Simulation summary

Measurements on MnAlGe (P4/nmm) find a saturation moment per atom of 0.567 μB (Cu2Sb type). When C38-type manganese aluminum germanide is calculated with rev-vdW-DF2, the net magnetization is 0.63 μB/atom.